G₀W₀@HSE06 run on cadmium chromium fluoride CdCrF4 (space group I4/mcm), start: HSE06 finished: bandgap from single-shot GW on top of HSE06 = 4.46 eV, smallest direct QP gap between same-spin bands from one-shot GW on HSE06 = 4.57 eV, exchange splitting of the conduction band minimum from G0W0 on top of HSE06 = 0.09 eV, VBM spin splitting (G0W0, HSE06 starting point) = 4.32 eV
PBEsol, quasi-harmonic to first order run on Mg-Tl-Pb compound Mg13TlPb5 (space group P3m1) finished: orientationally averaged linear TEC α at T = 300 K (GGA-PBEsol) = 23.3 ppm/°C, PBEsol Grüneisen parameter γ at 300 K = 1.65, PBEsol thermal pressure coefficient at 300 K = 2.53 MPa/K